DD-RSH-CAM predicts that the point defect Ga_Ca in alpha-CaF2 (remark: this charge state isn't settled) has a nearest-neighbour distance dNN of Ga (neighbour: F), charge +1 of 1.80 Å, a distance of the Ga atom from the lattice site, charge +1 of 0.01 Å, a nearest-neighbour distance dNN of Ga (neighbour: F), charge -1 of 2.57 Å, a distance of the Ga atom from the lattice site, charge -1 of 0.01 Å, a nearest-neighbour distance dNN of Ga (neighbour: F), charge -4 of 2.50 Å and a distance of the Ga atom from the lattice site, charge -4 of 0.97 Å.